Calculated properties

MVS run on Hf6PtSn (Pm-3, No. 200), Fe at the Pt position, 1 in every 4 substituted finished: density of states within about 0.4 eV of the Fermi energy = 0.905 states/eV per atom, spin polarization near the Fermi level = -7.96 %, largest on-site spin moment = 3.099 μ_B
WC run on PdCuIn4 (I422, No. 97), neutral vacancy on the Pd sublattice, 24-atom supercell, referenced to the pure elements (remark: doubtful: it includes the strain energy of another functional's geometry) finished: formation energy = 1.58 eV
DFT-PBEsol run on Fe2Pt5Ni3 (P4/mmm), (110) surface, 7.6 Å film finished: calculated energy band gap = 0.00 eV
DFT-PBEsol run on SrRuFeO6 (P312, No. 149), Os at the Fe position, 1 in every 6 substituted (remark: doubtful) finished: calculated E_gap (HOMO-LUMO) = 0.000 eV
SG4 run on Ta2MoGa2 (P4/mbm) finished: density of states within about 0.4 eV of the Fermi energy = 0.368 states/eV per atom
DFT-r2SCAN run on AgBC4N4 (P-43m, No. 215), Cr at the B position, 1 in every 4 substituted finished: net magnetic moment of the simulation cell (spin only) = 3 μ_B, largest on-site spin moment = 2.470 μ_B
DFT-PBEsol run on Sr4Hf3TiO12 (P-1, No. 2), N at the O position (site 5 of 6), 1 in every 24 substituted finished: cell length a = 5.701 Å, b-axis lattice constant = 5.696 Å, cell parameter along the c axis = 8.081 Å, average nearest-neighbor distance at the 2-coordinate dopant site = 2.116 Å, atomic volume change ΔΩ/Ω0 = 0.487 %
r2SCAN+D3(BJ) run on Ag2SnSTe2 (Cmc21) finished: formation energy from the elements = -0.18 eV per atom
HSEsol run on Ca2TiIr3 (P63/mmc, No. 194), Ta at the Ti position, 1 in every 6 substituted finished: density of states within about 0.4 eV of the Fermi energy = 0.495 states/eV per atom
DFT-HSE06 run on MgZrZn2 (Fm-3m, No. 225), (110) face, film thickness 16.1 Å finished: work function = 4.29 eV
DFT-HSE06 run on TaNbO5 (Cc, No. 9), neutral interstitial H atom, supercell size: 28 atoms finished: calculated largest energy gap near the Fermi level = 3.175 eV, calculated E_gap (HOMO-LUMO) = 1.444 eV, net magnetic moment of the simulation cell (spin only) = 1 μ_B, largest on-site spin moment = 0.418 μ_B
MACE-MPA-0 (machine-learned potential) run on In2BP3 (I-4m2, No. 119) finished: formation energy from the elements = 0.04 eV per atom
DFT-PBEsol run on MgAuIn (P-62m, No. 189), neutral Mg antisite on the Au site (next to 3 In and 6 Mg), 27-atom supercell, referenced to the pure elements finished: formation energy = 1.10 eV
optPBE-vdW run on La3RhAl3Sn2 (P-62m, No. 189), (10-10) face, film thickness 6.4 Å finished: work function = 3.52 eV
DFT-PBEsol run on Sr3Pt4Zn4 (I-42m, No. 121), neutral interstitial C atom, 33-atom supercell, referenced to the pure elements (remark: doubtful) finished: formation energy = 2.03 eV
DFT-PBEsol run on Au5Sb3 (Pmm2, No. 25), Pb at the Sb position (site 1 of 3), 1 in every 12 substituted (remark: doubtful) finished: density of states within about 0.4 eV of the Fermi energy = 0.372 states/eV per atom